Simulation summary

Cu diffusion along the Σ7 (21-30)[0001] symmetric tilt grain boundary in hcp Ru | DFT (r2SCAN) (remark: this method missed its lab check) | migration energy of the Cu–vacancy pair on Ru sites along [4-510] 2.54 eV | Cu interstitial/interstitialcy migration energy, [0001] direction 1.34 eV